Formula	Space group	Method	Alloy formation enthalpy from the Cm parent compounds Cu₂HgSiSSe₃ and Cu₂HgSiSTe₃ [meV/atom]
HgCu₂SiSTeSe₂	Cm	HSE03	5.542